orthorhombic TlInF2 [No. 74] by rVV10 (remark: doubtful: the cell and its end members may not have kept one structure) → ΔE_mix vs. P4/nmm TlF and P4/nmm InF -2.209 meV per atom
Zr4S5Te3 [P3m1] by BEEF-vdW → mean atomic volume 27.7 Å^3/atom